{"compound": "CsSnP", "space_group": "R3m", "method": "DD-RSH-CAM", "computed E_g^dir [eV]": 1.059}
{"compound": "Na4SeS", "space_group": "Pmmn", "system": "2 + 2 superlattice", "method": "PET-MAD-S 1.6+D3(BJ) (machine-learned potential)", "enthalpy of formation [eV atom⁻¹]": -1.32}
{"compound": "Mo3Ag", "space_group": "P2/m", "method": "HSE12s", "lowest ω_opt(Γ) (< 0 if imaginary) [cm-1]": 60.86}
{"compound": "Sr4MgSe5", "space_group": "#166", "method": "GGA-PBEsol", "effective mass of electrons [m₀]": 0.40}
{"compound": "SrPtP2", "space_group": "#10", "method": "HSE", "V/N [Å³/atom]": 21.7}
{"compound": "B2NP", "space_group": "#115", "method": "GGA-PBEsol", "remark": "doubtful: the gap is so narrow that the bands may be inverted", "effective mass of electrons [m₀]": 0.23}
{"compound": "ordered In0.75Al0.25P0.75Sb0.25", "space_group": "#160", "system": "shear strain of +2.25% between the [0001] and [11-20] directions", "method": "HSE", "computed energy band gap [eV]": 0.16}
{"compound": "ordered Ba0.5Sr0.5SeO4", "space_group": "#148", "method": "MS-PBEl", "effective mass of electrons [m₀]": 0.60}
{"compound": "NaLiBaSnO4", "space_group": "I-4", "method": "SCAN+rVV10", "effective mass of electrons [m₀]": 0.43}
{"compound": "Cu2GaAlSe4", "space_group": "I-4", "system": "+1.8% shear strain between [110] and [001]", "method": "HSE", "average nearest-neighbor distance ⟨d_NN⟩ [Å]": 2.415, "shortest Se–neighbor distance in the first coordination shell [Å]": 2.399, "maximum distance from Se to its first-shell neighbors [Å]": 2.445}
{"compound": "Y3PdZn3Si2", "space_group": "#189", "method": "WC", "density of states N(E) averaged over approximately E_F ± 0.2 eV [states/eV per atom]": 0.444}
{"compound": "K3La3S3Te2Se", "space_group": "#8", "method": "r²SCAN", "ε_s": 12.4}